Calculated properties

Formula & Space group & System & Theory & Remark & Result \\
\hline
MoPdRh7 & Imm2 & - & MACE-MPA-0 (machine-learned potential) & - & polycrystalline transverse sound velocity 3.275 km/s; Debye temperature from elastic constants 445.9 K \\
Pt5In & - & (010) film, about 12 Å thick, with Ag for the outermost Pt & HSE06 & - & mean density of states in a window of roughly ±0.2 eV centred on EF 0.410 states/eV per atom \\
Ti4InN2S & Amm2, No. 38 & - & BEEF-vdW & - & calculated Eg 0.00 eV \\
CaMnFeSi2 & I-4m2, No. 119 & - & PBEsol & - & E_f -0.48 eV/atom \\
AgBi2O3F & P21/m, No. 11 & (010) slab, d_slab = 5.3 Å & HSE06 & - & calculated minimum direct energy gap 3.194 eV \\
barium iron niobate & Fm-3m, No. 225 & substitutional Cl on the O site, on 1 of 24 sublattice sites & N12 & not the ground state; doubtful: it includes the strain energy of another functional's geometry & energy of substitution 2.14 eV \\
CaRuAsF & P4/nmm, No. 129 & (100) slab, d_slab = 4.0 Å & r2SCAN & - & surface energy σ 1.23 J m⁻² \\
Ca2HfPt7P3 & I-4m2, No. 119 & neutral Ca on the Pt site (site 3 of 4), pure-element reservoirs, 26-atom supercell & r2SCAN & - & ΔEf 1.74 eV \\
HfPd3Ga2 & P-3m1 & neutral Ga vacancy (next to 3 Ga, 3 Hf and 8 Pd), 36-atom cell & r2SCAN & - & mean radial shift ⟨Δr⟩ of the defect's first neighbours (negative if inward) -0.029 angstrom; greatest distance moved by any host atom 0.278 angstrom \\
Ba2HgS3 & Pnma, No. 62 & substitutional P on the S site (site 3 of 3), doped with 8.33% phosphorus & r2SCAN & - & a-axis lattice constant 9.004 angstrom; cell length b 4.384 angstrom; c-axis length 17.44 angstrom; average distance from the dopant site to its nearest neighbor 2.460 angstrom; change in cell volume per atom 0.715 % \\
La2Ag3CuSn4 & P-4m2, No. 115 & neutral vacant Sn site (site 1 of 3), pure-element reservoirs, 30-atom supercell & PET-OMAD-S (machine-learned potential) & - & ΔEf 1.01 eV \\
Cu2MnGeSe4 & I-42m & neutral Se-on-Ge antisite, 32-atom cell & HISS & - & net spin magnetic moment per cell 20 μ_B; highest spin moment of any atom 4.551 μ_B \\
SrMgZn2 & R-3m & (11-20) surface, 4.6 Å film & HSE06 & - & calculated Eg 0.00 eV \\
RhPtNi2 & P4mm, No. 99 & (110) slab, d_slab = 5.7 Å & PBEsol+DMFT & - & calculated Eg 0.00 eV \\
NaLiAl2Se4 & I-4 & - & G0W0+BSE & - & n at 589 nm including e–h interaction 2.287 \\
geikielite (magnesium titanate) & R-3, No. 148 & substitutional Pb on the Ti site, on 1 of 8 sublattice sites & r2SCAN & - & a-axis lattice constant 5.105 angstrom; c-axis length 13.93 angstrom; doped-site bond distance d_avg, averaged over the 6 nearest neighbours 2.166 angstrom; change in cell volume per atom 2.429 % \\